crystal	space group	system	theory	result	experiment
In5Ti2	P4/mbm, tetragonal	Ta_Ti, 1 in every 8 substituted	TM	electronic DOS in a window of about ±0.4 eV centered on the Fermi energy 0.624 states/eV per atom	-
FeZnSnO4	Imma	neutral Fe-on-Sn antisite, 28-atom cell	HISS	net spin magnetization integrated over the cell 22 μ_B; largest atomic spin magnetic moment 3.936 μ_B	-
stannite Cu2CdSnS4	I-42m	Mn substituting for Sn, 1 in 4	GGA-PBEsol	energy of substitution 0.21 eV	-
ZnCdSSe	R3m, rhombohedral	V_S[0] (site 3 of 4), 48-atom supercell, elemental reference states	GGA-PBEsol	ΔE_f 2.39 eV	-
Ga7Ag	Fm-3m, cubic	H_i[0], silver-rich, 32 atoms/cell	GGA-PBEsol	ΔE_f 0.65 eV	-
InZr3C	C2/m, monoclinic	-	PET-MAD-S 1.6 (machine-learned potential)	lowest zone-center optical phonon frequency (negative if imaginary) 87.35 cm-1	-
indium sulphide	P2_1/m, monoclinic	(010) slab, 13.6 Å thin film	HISS	calculated min. direct gap 2.780 eV	bulk In2S3 (β, I41/amd): smallest direct gap 2.03 eV (300 K, optical)
Cu2Au	I4/mmm, tetragonal	(110) slab, 10.8 Å thin film	EAM (force field)	surface energy per unit area 1.34 J m-2	-
Hf5S6Se4	C2/m, monoclinic	two-dimensional (2D) nanosheet, layer count 1	rVV10	cleavage energy 0.38 J m-2	-
Ba2Ca2PBiO	I4mm, tetragonal	Sr_Ba (6-fold site), 1 in every 10 substituted	GGA-PBEsol	calculated largest energy gap near the Fermi level 0.290 eV; calculated energy gap between occupied and unoccupied states 0.290 eV	-
AlCu2Ca	R-3m, rhombohedral	(10-10) slab, 12.1 Å thin film	r²SCAN	electronic DOS in a window of about ±0.2 eV centered on the Fermi energy 0.456 states/eV per atom	-
Au2LaGe2	P4/nmm, tetragonal	V_Au[0] (4-fold site), 30 atoms per supercell	GGA-PBEsol	electronic DOS in a window of about ±0.4 eV centered on the Fermi energy 0.403 states/eV per atom	-